Relaxed structures from a DFT study of one He atom in amorphous Hf2Si2O5N2

They can include metastable forms, forms that only their symmetry keeps from distorting, and reference structures, such as a clean host or a free molecule. Many lattices were held, and may come from another functional. Learned potentials proposed many of the starting structures, and made any amorphous part.

A cell of the film with one added He (1 He, 20 Hf, 20 N, 50 O and 20 Si atoms), relaxed in r2SCAN+rVV10:
111
Lattice="11.4538 0.45 -0.1206 0.4542 11.0337 -0.2322 -0.1188 -0.2239 11.1051" pbc="T T T"
O 1.915 6.828 -0.151
O 10.348 7.41 -0.235
O 4.29 9.965 -0.197
N 7.42 10.068 -0.131
Hf 5.331 0.293 -0.044
Si 10.365 0.809 -0.007
N 7.7 6.621 -0.02
N 4.546 7.036 0.175
Si 7.625 4.932 0.457
Hf 3.065 8.401 0.651
O 9.466 1.89 0.824
Hf 10.821 3.938 0.813
Si 6.127 6.868 0.792
Hf 2.266 0.951 0.855
O 0.651 8.627 1
O 0.22 0.225 1.086
O 4.179 1.39 1.29
O 2.947 4.334 1.325
O 8.81 4.337 1.404
N 6.259 5.256 1.44
O 11.551 5.579 1.397
Si 7.3 9.509 1.467
Hf 11.219 7.463 1.832
O 6.509 8.127 1.761
N 2.744 10.273 1.848
O 6.208 10.672 1.873
O 6.638 2.608 2.123
O 8.723 9.539 2.181
O 1.76 2.247 2.569
Hf 0.731 10 2.584
Hf 8.59 2.341 2.654
Si 2.784 3.587 2.729
O 1.621 7.065 2.747
O 10.519 3.538 2.945
O 4.103 8.439 2.992
Hf 5.471 1.258 3.201
Hf 6.016 4.339 3.215
O 4.278 3.115 3.259
O 10.931 9.111 3.272
Si 3.543 9.988 3.292
N 10.437 0.884 3.581
O 7.598 0.864 3.702
O 10.817 6.508 3.82
O 4.981 5.924 3.856
Hf 9.347 10.301 3.948
N 7.987 3.876 4.065
N 2.092 4.417 4.067
Hf 0.234 1.933 4.163
N 4.066 0.118 4.294
Si 4.475 7.399 4.274
Hf 9.74 4.896 4.397
N 2.131 10 4.39
Hf 1.374 6.34 4.523
O 8.145 8.995 4.803
O 5.653 8.151 5.037
O 5.929 2.66 5.136
N 3.054 7.413 5.204
O 1.937 2.216 5.592
N 10.618 3.378 5.556
Si 2.403 3.833 5.616
Si 2.271 8.834 5.71
Si 6.94 8.692 5.813
Hf 2.951 0.41 5.944
O 0.791 8.057 5.983
O 10.29 10.238 5.973
Hf 7.881 3.084 6.137
O 8.67 5.339 6.089
O 3.873 3.913 6.269
O 8.003 1.145 6.527
Si 5.048 2.855 6.51
O 1.599 5.018 6.457
O 6.496 10.068 6.512
O 9.965 7.553 6.672
Si 10.876 8.88 6.716
O 4.402 1.408 6.944
O 7.367 7.523 6.874
N 2.895 9.837 6.921
Si 8.688 6.62 7.129
Si 10.789 3.479 7.254
N 6.269 3.124 7.65
O 11.168 4.942 7.796
Hf 6.26 0.548 7.933
Hf 9.521 0.547 7.873
N 9.233 3.083 7.868
O 0.524 2.062 8.004
He 4.608 7.425 8.022
Si 1.132 5.247 8.081
O 11.066 9.553 8.189
O 0.767 6.766 8.416
N 8.754 5.886 8.658
N 8.433 10.973 8.678
O 5.355 10.528 8.832
Hf 3.393 9.987 8.936
Si 8.851 4.204 9.13
O 2.192 4.607 9.069
O 8.698 8.357 9.266
Si 6.007 3.256 9.404
N 10.69 1.078 9.56
Si 0.7 1.478 9.561
N 2.17 0.67 9.803
O 5.813 1.663 9.816
O 4.743 4.109 9.866
Si 8.573 9.84 9.912
Si 8.793 6.922 10.036
Hf 0.314 7.894 10.004
O 2.053 8.889 9.963
N 7.464 3.808 10.078
O 10.061 4.261 10.189
O 10.025 10.114 10.703
Hf 3.235 5.118 10.762
O 0.804 2.342 11.002

A cell of the film with one added He (1 He, 20 Hf, 20 N, 50 O and 20 Si atoms), relaxed in r2SCAN+rVV10:
111
Lattice="11.173 -0.1768 -0.0694 -0.1798 10.9036 -0.0753 -0.0705 -0.0753 11.4822" pbc="T T T"
Si 7.154 10.188 -0.092
O 7.72 0.857 0.134
O 3.364 8.663 0.298
O 4.845 4.995 0.464
O 9.619 6.131 0.474
N 5.775 7.513 0.606
Hf 9.819 8.273 0.699
O 0.683 4.641 0.929
O 4.18 0.237 1.005
N 6.586 3.27 1.055
Hf 3.807 6.681 1.118
O 10.333 10.164 1.071
Si 7.468 1.898 1.399
O 6.93 9.832 1.544
O 1.361 1.433 1.652
Si 6.722 8.197 1.806
O 8.963 2.153 2.018
O 0.064 7.602 2.033
O 8.279 7.699 2.046
Si 0.384 0.214 2.149
O 3.172 4.924 2.176
Hf 1.846 3.454 2.262
Hf 10.503 5.459 2.318
O 3.62 2.396 2.49
Hf 5.023 3.928 2.453
O 6.591 1.279 2.637
Hf 3.214 0.434 2.736
O 5.794 5.714 2.909
N 3.209 7.559 2.923
N 1.272 10.103 2.896
O 8.746 5.159 3.048
N 11.032 3.568 3.163
Si 9.962 2.274 3.259
O 10.766 0.784 3.369
N 6.213 8.258 3.449
Hf 1.339 8.061 3.599
N 4.328 10 3.665
Hf 6.389 10.615 3.69
Hf 7.404 6.37 3.82
Si 4.5 8.239 3.753
O 2.168 3.655 4.308
O 5.389 3.597 4.405
N 0.12 6.396 4.537
O 8.307 -0.12 4.634
O 10.726 8.764 4.64
O 9.35 2.334 4.774
N 2.662 0.865 4.864
Hf 0.592 10.726 4.976
Hf 0.132 4.304 5.334
O 8.758 7.03 5.28
Si 2.309 2.415 5.37
Si 10.336 7.388 5.425
O 4.324 7.891 5.358
O 1.962 9.223 5.378
O 5.724 0.735 5.546
Si 9.029 0.917 5.645
Hf 3.778 10.141 5.659
Si 5.66 4.389 5.754
N 6.763 5.705 5.775
O 0.786 2.468 5.953
N 10.404 0.207 6.306
O 4.339 5.338 6.329
O 3.262 2.951 6.564
O 1.715 5.138 6.593
O 7.992 1.481 6.743
Si 6.363 1.559 6.841
O 5.453 9.352 6.821
N 10.156 4.68 6.947
N 5.899 3.235 7.005
Si 3.137 4.483 7.024
Hf 5.543 7.282 6.975
Hf 8.413 5.928 7.17
N 10.309 7.414 7.204
O 3.553 0.016 7.578
Hf 0.589 6.173 7.946
O 7.535 7.782 7.879
Si 10.727 0.356 7.951
O 1.121 0.141 8.345
O 6.053 0.85 8.268
O 7.945 4.047 8.354
O 6.115 5.711 8.406
Si 6.302 4.059 8.46
O 1.882 7.55 8.526
O 10.553 1.808 8.592
O 3.269 4.534 8.619
Hf 4.958 10.071 8.611
O 9.6 10.235 8.681
Hf 9.947 3.586 8.801
O 4.93 7.907 8.85
Si 2.612 0.43 8.86
Hf 9.336 8.352 8.878
O 3.067 1.922 9.267
O 8.959 6.237 9.409
N 0.397 4.943 9.563
Si 3.606 3.378 9.737
N 5.382 3.498 9.835
N 3.007 10.165 9.878
Hf 6.392 7.431 10.199
Hf 1.788 8.199 10.332
O 10.888 8.162 10.399
N 5.606 9.826 10.598
O 9.179 3.771 10.665
Si 8.778 5.304 10.763
N 8.055 8.763 10.763
O 7.119 5.39 10.904
O 2.558 3.726 10.954
Si 1.382 4.952 10.966
He 10.526 1.505 11.216
N 2.175 6.422 11.229
Si 6.021 4.163 11.293
Si 4.006 9.969 11.276

A cell of the film with one added He (1 He, 20 Hf, 20 N, 50 O and 20 Si atoms), relaxed in r2SCAN+rVV10:
111
Lattice="11.173 -0.1768 -0.0694 -0.1798 10.9036 -0.0753 -0.0705 -0.0753 11.4822" pbc="T T T"
Si 7.155 10.185 -0.092
O 7.715 0.857 0.131
O 3.362 8.66 0.29
O 4.852 5.003 0.461
O 9.614 6.136 0.484
N 5.777 7.517 0.614
Hf 9.819 8.281 0.714
O 0.69 4.654 0.924
O 4.169 0.235 0.991
N 6.599 3.289 1.053
Hf 3.809 6.684 1.115
O 10.322 10.18 1.073
Si 7.454 1.9 1.392
O 6.933 9.834 1.545
O 1.357 1.438 1.631
Si 6.724 8.198 1.813
O 8.94 2.143 2.039
O 0.067 7.611 2.039
Si 0.382 0.226 2.145
O 8.282 7.702 2.06
Hf 1.852 3.459 2.246
O 3.181 4.927 2.175
Hf 10.505 5.468 2.323
O 3.623 2.396 2.484
Hf 5.029 3.928 2.451
O 6.537 1.283 2.603
Hf 3.215 0.434 2.729
O 5.792 5.716 2.917
N 3.208 7.565 2.92
N 1.264 10.111 2.898
N 11.044 3.579 3.136
O 8.751 5.161 3.062
Si 9.972 2.293 3.245
O 10.779 0.808 3.368
N 6.22 8.265 3.458
Hf 1.341 8.065 3.608
N 4.331 10.003 3.66
Hf 6.393 10.633 3.674
Hf 7.402 6.368 3.829
Si 4.503 8.241 3.751
O 2.163 3.648 4.296
O 5.396 3.595 4.405
O 8.333 0.024 4.537
N 0.116 6.394 4.541
O 10.724 8.767 4.66
O 9.415 2.417 4.786
N 2.669 0.863 4.86
Hf 0.594 10.734 4.974
Hf 0.112 4.28 5.329
O 8.754 7.026 5.29
Si 2.317 2.416 5.362
Si 10.335 7.382 5.431
O 4.317 7.888 5.355
O 1.964 9.227 5.376
O 5.739 0.724 5.544
Si 9.051 0.987 5.621
Hf 3.782 10.137 5.654
Si 5.654 4.387 5.757
N 6.755 5.706 5.791
O 0.8 2.466 5.959
N 10.398 0.241 6.292
O 4.326 5.335 6.324
He 8.085 9.392 6.339
O 3.27 2.949 6.556
O 1.703 5.123 6.594
O 7.999 1.521 6.717
Si 6.37 1.562 6.835
O 5.456 9.33 6.825
N 5.89 3.23 7.007
Si 3.128 4.475 7.026
N 10.148 4.655 6.955
Hf 5.513 7.255 6.988
Hf 8.422 5.918 7.178
N 10.294 7.395 7.209
O 3.568 0.024 7.571
Si 10.723 0.354 7.942
Hf 0.574 6.148 7.947
O 7.511 7.725 7.977
O 1.126 0.149 8.31
O 6.083 0.836 8.256
O 7.93 4.053 8.37
O 6.051 5.693 8.421
Si 6.286 4.051 8.465
O 1.862 7.539 8.516
O 10.528 1.779 8.638
O 3.268 4.52 8.621
Hf 4.963 10.07 8.604
O 9.614 10.196 8.643
Si 2.613 0.427 8.847
Hf 9.939 3.571 8.82
O 4.9 7.906 8.856
Hf 9.343 8.326 8.909
O 3.064 1.916 9.267
O 9.028 6.192 9.406
N 0.407 4.91 9.56
Si 3.607 3.369 9.742
N 5.381 3.479 9.845
N 3.005 10.159 9.864
Hf 6.374 7.437 10.19
Hf 1.791 8.19 10.322
O 10.893 8.16 10.417
N 5.607 9.819 10.594
O 9.18 3.758 10.688
Si 8.788 5.296 10.772
N 8.059 8.758 10.771
O 7.126 5.398 10.886
O 2.567 3.717 10.965
Si 1.391 4.944 10.961
N 2.186 6.415 11.215
Si 6.026 4.171 11.288
Si 4.002 9.965 11.266

A cell of the film with one added He (1 He, 20 Hf, 20 N, 50 O and 20 Si atoms), relaxed in r2SCAN+rVV10:
111
Lattice="11.173 -0.1768 -0.0694 -0.1798 10.9036 -0.0753 -0.0705 -0.0753 11.4822" pbc="T T T"
Si 7.175 10.182 -0.091
O 7.726 0.855 0.127
O 3.378 8.625 0.265
O 4.855 4.999 0.467
O 9.634 6.135 0.464
N 5.784 7.511 0.619
Hf 9.834 8.274 0.692
O 0.687 4.634 0.921
O 4.201 0.149 1.048
N 6.595 3.272 1.032
Hf 3.81 6.675 1.116
O 10.338 10.172 1.058
Si 7.479 1.903 1.389
O 6.948 9.834 1.544
O 1.363 1.434 1.632
Si 6.735 8.2 1.812
O 8.975 2.154 2.008
O 0.078 7.604 2.026
O 8.293 7.7 2.045
Si 0.389 0.218 2.138
O 3.177 4.921 2.174
Hf 1.853 3.45 2.251
Hf 10.514 5.46 2.31
Hf 5.033 3.925 2.442
O 3.63 2.387 2.462
O 6.602 1.287 2.63
Hf 3.218 0.43 2.744
O 5.804 5.708 2.907
N 3.222 7.569 2.917
N 1.275 10.106 2.891
O 8.757 5.154 3.037
N 11.042 3.569 3.153
Si 9.972 2.277 3.251
O 10.776 0.787 3.362
N 6.227 8.262 3.453
Hf 1.348 8.062 3.594
N 4.343 10.007 3.676
Hf 6.4 10.626 3.692
Hf 7.417 6.366 3.812
Si 4.512 8.246 3.752
O 2.174 3.64 4.293
O 5.386 3.592 4.396
N 0.126 6.397 4.525
O 8.321 -0.107 4.635
O 10.731 8.765 4.636
O 9.368 2.343 4.77
N 2.664 0.862 4.872
Hf 0.595 10.722 4.972
Hf 0.133 4.303 5.325
O 8.766 7.029 5.274
Si 2.315 2.416 5.371
Si 10.344 7.385 5.417
O 4.33 7.896 5.357
O 1.968 9.22 5.374
O 5.74 0.742 5.547
Si 9.045 0.929 5.647
Si 5.667 4.39 5.74
Hf 3.782 10.138 5.663
N 6.776 5.7 5.758
O 0.799 2.485 5.967
N 10.422 0.226 6.311
O 4.352 5.347 6.319
O 3.277 2.964 6.552
O 1.721 5.149 6.568
O 8.008 1.493 6.745
Si 6.377 1.567 6.841
O 5.468 9.361 6.814
N 10.163 4.673 6.943
N 5.91 3.241 6.996
Si 3.142 4.497 7.004
Hf 5.563 7.291 6.965
Hf 8.417 5.924 7.167
N 10.322 7.409 7.195
O 3.573 0.022 7.581
Hf 0.594 6.164 7.935
O 7.553 7.796 7.862
Si 10.748 0.358 7.961
O 1.144 0.144 8.348
O 6.071 0.857 8.271
O 7.959 4.04 8.35
Si 6.318 4.075 8.443
O 6.164 5.728 8.372
O 1.891 7.543 8.51
O 10.574 1.794 8.639
O 3.257 4.557 8.6
Hf 4.978 10.073 8.604
O 9.619 10.225 8.671
Hf 9.957 3.577 8.802
O 4.937 7.905 8.836
Si 2.635 0.441 8.864
Hf 9.347 8.345 8.866
O 3.089 1.939 9.252
O 8.978 6.233 9.396
N 0.401 4.937 9.555
Si 3.61 3.406 9.715
N 5.382 3.56 9.812
N 3.034 10.177 9.882
Hf 6.392 7.459 10.209
Hf 1.795 8.188 10.315
O 10.9 8.159 10.393
N 5.631 9.784 10.594
O 9.185 3.773 10.663
He 5.22 1.385 10.832
Si 8.79 5.309 10.754
N 8.074 8.76 10.763
O 2.569 3.734 10.942
O 7.133 5.409 10.9
Si 1.383 4.949 10.958
N 2.171 6.417 11.224
Si 6.033 4.185 11.282
Si 4.026 9.931 11.276

A cell of the film with one added He (1 He, 20 Hf, 20 N, 50 O and 20 Si atoms), relaxed in r2SCAN+rVV10:
111
Lattice="11.173 -0.1768 -0.0694 -0.1798 10.9036 -0.0753 -0.0705 -0.0753 11.4822" pbc="T T T"
Si 7.132 10.182 -0.075
O 7.7 0.846 0.171
O 3.35 8.662 0.305
O 4.825 4.99 0.47
O 9.603 6.133 0.48
N 5.763 7.506 0.606
Hf 9.801 8.277 0.704
O 0.666 4.647 0.935
O 4.159 0.239 1.009
N 6.56 3.261 1.067
Hf 3.792 6.68 1.121
O 10.31 10.172 1.07
Si 7.448 1.895 1.422
O 1.331 1.442 1.643
O 6.901 9.823 1.558
Si 6.702 8.187 1.814
O 8.947 2.163 2.028
O 0.044 7.607 2.04
Si 0.362 0.222 2.148
O 8.262 7.698 2.054
O 3.153 4.925 2.18
Hf 1.826 3.455 2.266
Hf 10.487 5.463 2.323
O 3.597 2.394 2.496
Hf 5.001 3.927 2.463
Hf 3.196 0.431 2.742
O 6.578 1.278 2.664
O 5.781 5.709 2.916
N 3.189 7.558 2.926
N 1.251 10.11 2.896
O 8.732 5.159 3.055
N 11.016 3.573 3.172
Si 9.946 2.279 3.269
O 10.749 0.788 3.374
N 6.194 8.249 3.458
Hf 1.322 8.067 3.606
N 4.312 9.997 3.669
Hf 6.374 10.605 3.702
Hf 7.389 6.367 3.831
Si 4.48 8.235 3.759
O 2.154 3.66 4.312
O 5.366 3.598 4.416
N 0.105 6.403 4.548
O 8.292 -0.127 4.649
O 10.706 8.771 4.651
O 9.33 2.333 4.782
N 2.647 0.866 4.869
Hf 0.573 10.733 4.981
Hf 0.12 4.31 5.34
O 8.742 7.031 5.29
Si 2.296 2.418 5.372
Si 10.319 7.394 5.434
O 4.302 7.889 5.365
O 1.944 9.226 5.378
O 5.705 0.733 5.55
Si 9.011 0.917 5.655
Hf 3.761 10.139 5.664
Si 5.644 4.39 5.764
N 6.749 5.704 5.786
O 0.771 2.469 5.951
N 10.39 0.218 6.318
O 4.325 5.34 6.342
O 3.247 2.953 6.568
O 1.701 5.14 6.601
O 7.972 1.481 6.75
Si 6.341 1.558 6.844
O 5.437 9.348 6.824
N 5.885 3.236 7.014
Si 3.122 4.484 7.032
N 10.144 4.679 6.959
Hf 5.529 7.281 6.98
Hf 8.398 5.929 7.186
N 10.292 7.419 7.215
O 3.542 0.013 7.582
Hf 0.573 6.178 7.95
O 7.519 7.789 7.883
Si 10.73 0.36 7.962
O 1.116 0.101 8.335
O 6.023 0.845 8.265
O 7.938 4.049 8.362
O 6.11 5.711 8.417
Si 6.293 4.056 8.469
O 1.871 7.55 8.531
O 10.631 1.816 8.617
O 3.252 4.53 8.627
Hf 4.942 10.063 8.618
O 9.582 10.254 8.691
Hf 9.948 3.575 8.808
Si 2.598 0.422 8.862
O 4.922 7.9 8.858
Hf 9.319 8.367 8.884
O 3.042 1.917 9.27
He 8.178 1.555 9.405
O 8.92 6.255 9.426
N 0.377 4.953 9.569
Si 3.587 3.372 9.742
N 5.366 3.492 9.841
N 2.993 10.161 9.882
Hf 6.389 7.416 10.199
Hf 1.773 8.2 10.336
O 10.871 8.166 10.402
N 5.589 9.831 10.606
O 9.179 3.772 10.67
Si 8.764 5.301 10.77
N 8.04 8.766 10.773
O 7.105 5.374 10.916
O 2.538 3.725 10.958
Si 1.366 4.954 10.972
N 2.16 6.423 11.233
Si 6.001 4.154 11.303
Si 3.991 9.969 11.283

A cell of the film with one added He (1 He, 20 Hf, 20 N, 50 O and 20 Si atoms), relaxed in r2SCAN+rVV10:
111
Lattice="10.8754 -0.0649 -0.2074 -0.0651 11.0764 -0.2528 -0.2066 -0.2568 11.6955" pbc="T T T"
N 6.139 4.405 -0.214
Si 6.721 6.007 -0.089
N 5.213 6.906 -0.146
Si 10.171 3.803 0.025
N 9.95 5.513 0.327
O 8.601 10.693 0.298
N 0.988 3.448 0.547
N 2.928 9.201 0.592
O 8.966 2.975 0.716
O 2.95 5.063 0.725
Hf 7.001 2.779 0.824
Hf 1.308 1.282 0.93
N 0.734 7.75 0.91
Hf 4.922 8.639 1.066
O 6.591 0.814 1.16
O 6.995 8.71 1.543
Hf 4.767 5.293 1.589
Si 1.619 8.997 1.636
O 3.068 1.555 1.742
Si 1.851 4.348 1.739
N 7.097 5.978 1.674
Si -0.072 6.489 1.669
O 0.765 10.411 1.711
O 5.138 3.171 1.834
Hf 7.341 10.61 2.213
O 0.907 5.435 2.445
O 4.193 7.273 2.443
O 5.205 10.197 2.419
O 0.266 1.723 2.585
Si 3.943 2.456 2.718
O 9.963 7.051 2.675
Hf 8.168 7.613 2.852
O 9.014 9.619 2.91
O 7.542 3.469 2.973
N 2.902 3.868 3.046
Si 7.017 5.046 3.136
O 2.123 8.703 3.16
Hf 10.518 0.093 3.278
O 8.644 1.168 3.476
O 5.462 5.115 3.503
Si 3.329 7.761 3.806
O 4.427 1.546 3.947
Si 8.37 2.632 4.141
O 7.99 5.786 4.161
O 6.826 10.484 4.304
Hf 4.787 10.765 4.321
O 9.679 3.477 4.549
Si 2.68 4.698 4.549
N 2.603 6.427 4.566
O 7.791 8.028 4.842
N 4.227 8.766 4.862
O 0.645 0.131 5.155
O 1.275 4.352 5.313
O 7.333 2.525 5.411
Si 7.618 9.532 5.392
O 3.75 4.14 5.639
Si 10.612 4.285 5.649
N 10.368 5.943 6.041
N 8.996 10.159 6.05
Hf 8.309 6.338 6.225
O 5.933 6.262 6.287
Hf 1.503 6.796 6.305
O 4.997 0.513 6.43
He 2.385 1.926 6.373
Hf 4.995 7.99 6.648
Hf 0.093 10.497 6.633
O 6.586 9.438 6.666
Si 7.315 3.103 6.947
O 8.029 4.533 6.944
N 1.232 8.721 6.931
O 10.58 3.33 6.953
Hf 4.612 4.973 7.138
N 3.362 6.748 7.399
O 5.868 3.323 7.695
O 3.951 9.685 7.673
O 8.111 1.993 7.831
Hf 8.094 -0.017 7.938
Si 4.786 0.109 7.944
O 8.049 7.384 7.907
O 10.164 0.486 8.106
Si 2.335 9.348 8.061
O 1.836 -0.139 8.31
Hf 10.309 2.445 8.629
O 5.581 7.308 8.746
O 6.143 -0.031 8.815
O 3.913 1.204 8.813
N 3.965 4.674 9.169
N 1.418 2.438 9.304
Si 7.158 7.461 9.277
Si 2.333 1.039 9.469
O 10.165 6.561 9.573
Hf 3.778 6.69 9.64
N 2.503 8.669 9.614
O 8.463 -0.166 9.85
Hf 5.149 3.061 9.847
N 9.634 3.824 10.014
O 7.123 8.828 10.1
O 1.916 6.054 10.229
N 7.626 6.152 10.349
Hf 2.22 3.987 10.44
Si 9.248 5.497 10.371
O 10.427 9.317 10.38
Hf 0.69 7.725 10.581
O 6.488 1.702 10.657
Hf 6.579 10.702 10.677
Si 9.504 10.568 10.776
N 2.336 0.198 10.919
O 3.594 2.683 10.923
Si 3.034 9.817 10.877
O 4.717 9.783 11.004
O 10.428 0.852 11.082

A cell of the film with one added He (1 He, 20 Hf, 20 N, 50 O and 20 Si atoms), relaxed in r2SCAN+rVV10:
111
Lattice="10.8754 -0.0649 -0.2074 -0.0651 11.0764 -0.2528 -0.2066 -0.2568 11.6955" pbc="T T T"
Si 6.726 6.014 -0.097
N 5.216 6.911 -0.146
Si 10.179 3.796 0.025
N 9.953 5.505 0.325
O 8.593 10.677 0.308
N 0.997 3.443 0.555
N 2.924 9.203 0.604
O 8.975 2.968 0.716
O 2.951 5.072 0.721
Hf 7.007 2.788 0.811
N 0.716 7.753 0.894
Hf 1.326 1.28 0.954
Hf 4.92 8.643 1.069
O 6.595 0.824 1.16
Si 10.803 6.422 1.457
O 6.992 8.709 1.544
Hf 4.769 5.308 1.578
Si 1.608 8.984 1.637
Si 1.861 4.352 1.742
N 7.098 5.977 1.668
O 0.77 10.407 1.738
O 3.086 1.532 1.794
O 5.139 3.194 1.792
Hf 7.336 10.612 2.212
O 0.917 5.444 2.442
O 4.197 7.274 2.442
O 5.208 10.202 2.418
O 0.276 1.725 2.604
Si 3.985 2.47 2.716
O 9.959 7.046 2.67
Hf 8.166 7.614 2.853
O 9.009 9.618 2.916
O 7.533 3.469 2.966
N 2.919 3.869 3.044
Si 7.013 5.046 3.129
O 2.091 8.639 3.155
Hf 10.498 0.101 3.285
O 8.634 1.171 3.471
O 5.458 5.113 3.496
Si 3.331 7.754 3.807
O 4.573 1.601 3.929
He 2.697 -0.091 4.013
Si 8.36 2.636 4.136
O 7.985 5.785 4.157
O 6.837 10.485 4.311
Hf 4.81 10.794 4.321
O 9.671 3.481 4.538
Si 2.689 4.686 4.553
N 2.628 6.414 4.581
O 7.788 8.026 4.844
N 4.223 8.778 4.849
O 0.585 0.168 5.186
O 1.271 4.343 5.29
O 7.331 2.528 5.41
Si 7.611 9.526 5.405
Si 10.612 4.286 5.632
O 3.738 4.112 5.655
N 10.37 5.944 6.028
N 8.984 10.139 6.086
Hf 8.31 6.335 6.22
O 5.922 6.261 6.279
Hf 1.504 6.798 6.302
O 4.97 0.526 6.434
Hf 4.982 7.991 6.633
O 6.563 9.437 6.665
Hf 0.077 10.497 6.655
Si 7.312 3.105 6.945
O 10.581 3.334 6.938
O 8.029 4.534 6.946
N 1.232 8.723 6.931
Hf 4.606 4.973 7.138
N 3.354 6.75 7.404
O 5.866 3.326 7.696
O 3.946 9.685 7.674
O 8.108 1.993 7.827
Si 4.775 0.11 7.948
O 8.049 7.383 7.897
Hf 8.087 -0.016 7.958
O 10.158 0.49 8.123
Si 2.332 9.349 8.066
O 1.829 -0.14 8.322
Hf 10.307 2.455 8.615
O 5.58 7.301 8.742
O 6.136 -0.025 8.815
O 3.905 1.203 8.82
N 3.959 4.676 9.167
N 1.412 2.438 9.307
Si 7.158 7.465 9.266
Si 2.327 1.039 9.479
O 10.167 6.548 9.56
Hf 3.776 6.693 9.637
N 2.499 8.673 9.62
Hf 5.145 3.064 9.842
O 8.46 -0.134 9.872
N 9.637 3.818 10.015
O 7.125 8.843 10.073
O 1.915 6.057 10.228
N 7.635 6.167 10.348
Hf 2.217 3.99 10.44
Si 9.249 5.493 10.369
O 10.409 9.312 10.367
Hf 0.68 7.724 10.569
O 6.478 1.701 10.654
Hf 6.573 10.706 10.682
Si 9.5 10.564 10.791
N 2.339 0.203 10.933
O 3.591 2.689 10.925
Si 3.029 9.817 10.886
O 4.713 9.782 11.009
O 10.438 0.833 11.128
N 5.949 4.155 11.455

A cell of the film with one added He (1 He, 20 Hf, 20 N, 50 O and 20 Si atoms), relaxed in r2SCAN+rVV10:
111
Lattice="10.8754 -0.0649 -0.2074 -0.0651 11.0764 -0.2528 -0.2066 -0.2568 11.6955" pbc="T T T"
N 6.152 4.415 -0.215
Si 6.73 6.017 -0.089
N 5.224 6.917 -0.145
Si 10.187 3.807 0.017
N 9.969 5.517 0.31
O 8.613 10.7 0.3
N 1.004 3.456 0.546
N 2.946 9.222 0.606
O 8.982 2.985 0.714
O 2.964 5.076 0.718
Hf 7.017 2.79 0.823
Hf 1.323 1.291 0.937
N 0.748 7.764 0.903
Hf 4.932 8.647 1.073
O 6.607 0.827 1.163
O 7.005 8.722 1.54
Hf 4.777 5.298 1.594
Si 1.631 9.008 1.638
O 3.081 1.565 1.749
Si 1.866 4.361 1.735
N 7.099 5.987 1.677
Si -0.059 6.496 1.651
O 0.775 10.422 1.721
O 5.153 3.179 1.832
Hf 7.354 10.622 2.216
O 0.922 5.452 2.436
O 4.203 7.279 2.449
O 5.22 10.207 2.423
O 0.277 1.737 2.591
O 9.947 7.041 2.64
Si 3.96 2.467 2.721
Hf 8.167 7.624 2.849
O 9.028 9.631 2.908
O 7.552 3.478 2.972
N 2.925 3.888 3.041
Si 7.026 5.053 3.139
O 2.131 8.704 3.161
Hf 10.531 0.112 3.288
O 8.653 1.178 3.48
O 5.471 5.119 3.51
Si 3.337 7.766 3.812
O 4.448 1.558 3.949
Si 8.376 2.642 4.142
O 7.996 5.795 4.165
O 6.84 10.487 4.307
Hf 4.801 10.775 4.324
O 9.682 3.489 4.549
Si 2.687 4.703 4.551
N 2.609 6.434 4.578
He -0.077 8.46 4.684
O 7.829 8.038 4.848
N 4.236 8.775 4.865
O 0.664 0.155 5.166
O 1.28 4.332 5.29
O 7.338 2.536 5.41
Si 7.639 9.542 5.396
O 3.749 4.14 5.649
Si 10.628 4.286 5.645
N 10.39 5.943 6.046
N 9.014 10.18 6.053
Hf 8.329 6.341 6.227
O 5.943 6.27 6.288
Hf 1.52 6.812 6.324
O 5.009 0.522 6.433
Hf 0.113 10.513 6.643
Hf 5.01 7.999 6.652
O 6.603 9.443 6.667
Si 7.327 3.11 6.947
O 10.595 3.328 6.946
O 8.043 4.539 6.947
N 1.25 8.734 6.957
Hf 4.622 4.98 7.139
N 3.377 6.756 7.405
O 5.881 3.331 7.697
O 3.969 9.696 7.683
O 8.125 1.998 7.827
Hf 8.108 -0.008 7.943
Si 4.802 0.119 7.948
O 8.063 7.389 7.905
O 10.182 0.491 8.117
Si 2.354 9.365 8.078
O 1.857 -0.122 8.317
Hf 10.325 2.452 8.625
O 5.595 7.322 8.748
O 6.16 -0.022 8.817
O 3.933 1.218 8.818
N 3.981 4.685 9.172
N 1.435 2.452 9.303
Si 7.173 7.471 9.276
Si 2.354 1.056 9.476
O 10.175 6.567 9.563
Hf 3.793 6.703 9.644
N 2.521 8.682 9.628
Hf 5.163 3.07 9.847
O 8.477 -0.147 9.856
N 9.642 3.826 10.006
O 7.143 8.841 10.095
O 1.928 6.066 10.222
N 7.638 6.162 10.348
Hf 2.236 4 10.437
Si 9.258 5.501 10.36
O 10.438 9.328 10.377
Hf 0.697 7.735 10.573
O 6.501 1.711 10.658
Hf 6.594 10.712 10.681
Si 9.517 10.578 10.779
N 2.354 0.212 10.925
O 3.607 2.692 10.921
Si 3.051 9.832 10.887
O 4.734 9.794 11.011
O 10.444 0.86 11.09
